The (101) surface of Mg2HgSe3 [Cc] was studied in r²SCAN+rVV10, where its surface energy equals 0.52 J/m².